DFT-r2SCAN gives IrRu5Sc6 [#71] a lightness (L*) of 69, a CIE a* of -8, a CIELAB b* of 0.00 and a metric chroma C*ab of 8. r2SCAN+U gives PuBiSrO6 [#163] a nearest-neighbour bond length d(Pu–O) of 2.01 Å, a nearest-neighbour bond length d(Bi–O) of 2.34 Å and a nearest-neighbour bond length d(Sr–O) of 2.56 Å.